Calculated properties

DFT (r2SCAN) gives interstitial H at the coincidence interface of B20 CoSi(001) with O-terminated α-quartz SiO2(0001) (most stable site, one solute atom per 1.54 nm², matched at 8:7 surface cells, rotated by 0°, SiO2 strained by 2.9% and 1.8%) (remark: an idealized interface, with no sites tried inside the SiO2; the partner has distorted; the host has moments that may be an artifact; the interface was relaxed in a higher electronic state) a shortest H-Co distance from the solute of 1.52 Å, a shortest H-Si distance from the solute of 1.75 Å, a Bader charge of the H solute of -0.44 e and a Voronoi volume of the H solute of 13.5 Å³.